DFT results

r²SCAN gives Nb4Ru5Ir (space group P-1) a reflectance (450 nm) of 62 %, a reflectance (550 nm) of 61 %, a reflectance (633 nm) of 62 % and a reflectance (650 nm) of 62 %.

r²SCAN predicts that NbRh5Si (space group P4/mmm) has a reflectance (450 nm) of 63 %, a reflectance (550 nm) of 56 %, a reflectance (633 nm) of 53 % and a reflectance (650 nm) of 53 %.

r²SCAN predicts that Ag3Zn4Al4 (space group P-1) has a reflectance (450 nm) of 73 %, a reflectance (550 nm) of 79 %, a reflectance (633 nm) of 83 % and a reflectance (650 nm) of 83 %.

r²SCAN gives Pd12InBi3 (space group P4/mmm) a reflectance (450 nm) of 65 %, a reflectance (550 nm) of 66 %, a reflectance (633 nm) of 66 % and a reflectance (650 nm) of 66 %.